formula & symmetry & case & theory & remark & result \\
\hline
Ba3Sc2Bi4 & C2/m & - & GGA-PBEsol & doubtful: the gap is so narrow that the bands may be inverted & CBM effective mass 1.09 m0 \\
LaPd2SbP & Cmme & point defect Ag(Pd) (5-fold site), on 1 of 12 sublattice sites & r²SCAN & - & density of electronic states g(E) within roughly 0.4 eV on either side of the Fermi level 0.381 states/eV per atom \\
TaVAl6 & P4/mmm & Hf substituting for Ta, 1 in 4 & MS1 & doubtful: it includes the strain energy of another functional's geometry & substitutional energy -0.15 eV \\
A15 Cr3Si & - & point defect Fe(Si), with 12.5% iron & r²SCAN & - & unit-cell edge length a 4.484 Å; mean dopant-site bond length (CN = 12) 2.509 Å; relative change in mean atomic volume 0.271 % \\
Ti2CoCu2 & I4/mmm & - & EAM (force field) & - & average volume per atom 14.0 Å³ per atom \\
In2Al3PSb4 & Imm2 & - & optB88-vdW & - & calculated largest energy gap near the Fermi level 0.289 eV; calculated energy separation between the highest filled and lowest empty states 0.289 eV \\
Ru4Ni & Immm & - & vdW-DF-cx & - & density of electronic states g(E) within roughly 0.2 eV on either side of the Fermi level 0.980 states/eV per atom \\
Rb2K2OBr2 & I4/mmm & - & MVS & - & calculated E_g^dir 1.823 eV \\
Fe2Ir3 (10-11) surface & R-3m & film thickness 9.2 Å & r²SCAN & - & workfunction 4.92 eV \\
MgSc4Ag5 & P4/mmm & - & r²SCAN & - & unit-cell edge length a 3.387 Å; c lattice constant 17.09 Å \\
SrPt2In2 (010) surface & C2/m & film thickness 8.8 Å & HSE06 & doubtful: it includes the strain energy of another functional's geometry & surface energy γ 0.93 J m-2 \\
ScAg2Zn & Cmcm & - & WC & - & density of electronic states g(E) within roughly 0.2 eV on either side of the Fermi level 0.604 states/eV per atom \\
Ba3Sr3As4P2 & P-62m & neutral point defect Cu(i), 36-atom cell, μ_i = μ_i(pure element) & PET-MAD-S 1.6 (machine-learned potential) & - & defect formation enthalpy ΔH_f 1.47 eV \\
Hf2Ni4ZnAl & P-3m1 & (10-10) surface, 10.5 Å film & PET-OMat-S (machine-learned potential) & - & surface energy γ 2.33 J m-2 \\
CaZn2TeO6 & R3 & - & SevenNet-0 (machine-learned potential) & - & C44 43.61 GPa; Voigt-Reuss-Hill Poisson ratio ν_VRH 0.335; v_L (polycrystal) 5.921 km s⁻¹; S-wave velocity of the polycrystalline material 2.949 km s⁻¹; Debye characteristic temperature from elastic data 427.1 K \\
Co2Pd2Ni3 (100) surface & Imm2 & film thickness 3.9 Å & GGA-PBEsol & - & surface energy γ 2.40 J m-2 \\